Calculated properties

Calculations on monoclinic K$_{4}$Ge$_{4}$TaNb$_{3}$O$_{20}$ (space group No. 4) with DFT-r2SCAN yield a calculated density of 4.09 g/cm³, a formation energy ΔE$_{cp}$ relative to the most competing phases of 1 meV atom⁻¹ and a cohesive energy of the solid of 5.66 eV atom⁻¹.